r²SCAN predicts that rhombohedral Ti3Sb2(PO4)6 (space group R3, No. 146) has a theoretical least direct gap with spin-orbit coupling of 2.77 eV.

r²SCAN gives orthorhombic Li2H2Te (space group Immm, No. 71) a theoretical least direct gap with spin-orbit coupling of 3.80 eV.

r²SCAN predicts that monoclinic Rb2Tl2PdO6 (space group C2/m, No. 12) has a theoretical least direct gap with spin-orbit coupling of 2.02 eV.

r²SCAN gives trigonal LaInTeO6 (space group P312, No. 149) a theoretical least direct gap with spin-orbit coupling of 3.68 eV.

r2SCAN+rVV10 predicts that trigonal CsBiHgBr6 (space group P312, No. 149) has a theoretical least direct gap with spin-orbit coupling of 2.73 eV.

r²SCAN predicts that Li4Pt3O8 (space group R-3m) has a theoretical least direct gap with spin-orbit coupling of 1.76 eV.

r²SCAN predicts that rhombohedral Ba4RuRe2O12 (space group R-3m, No. 166) has a theoretical least direct gap with spin-orbit coupling of 0.45 eV.

r²SCAN gives orthorhombic RaTe2O6 (space group Cmcm, No. 63) a theoretical least direct gap with spin-orbit coupling of 2.92 eV.

r2SCAN+rVV10 gives tetragonal Cs3Pb2Cl7 (space group I4/mmm, No. 139) a theoretical least direct gap with spin-orbit coupling of 1.71 eV.

r2SCAN+rVV10 gives triclinic C14H14B2N2O12Pt (space group P-1, No. 2) a theoretical least direct gap with spin-orbit coupling of 1.57 eV.

r2SCAN+rVV10 predicts that Ca2ZnBiAs (space group P21/m) has a theoretical least direct gap with spin-orbit coupling of 0.50 eV.

r²SCAN predicts that monoclinic BaAlTaO5 (space group C2/c, No. 15) has a theoretical least direct gap with spin-orbit coupling of 4.16 eV.

r2SCAN+rVV10 predicts that trigonal Rb3TlAu6Se5 (space group P31m, No. 157) has a theoretical least direct gap with spin-orbit coupling of 2.35 eV.

r2SCAN+rVV10 predicts that orthorhombic Ra2BeSb2 (space group Ibam, No. 72) has a theoretical least direct gap with spin-orbit coupling of 0.71 eV.

r2SCAN+rVV10 gives monoclinic cesium tetraiodomercurate (Cs2HgI4) (space group P21/m, No. 11) a theoretical least direct gap with spin-orbit coupling of 2.05 eV.

r²SCAN predicts that tetragonal CaYbH2Cl2 (space group P4mm, No. 99) has a theoretical least direct gap with spin-orbit coupling of 0.18 eV.